First-principles data

HSEsol gives the Zn_Pd defect (11-fold site) in Ca2Pd6Ga (space group C2/m, monoclinic) (1 in every 24 substituted) a density of electronic states g(E) within roughly 0.4 eV on either side of the Fermi level of 0.256 states/eV per atom.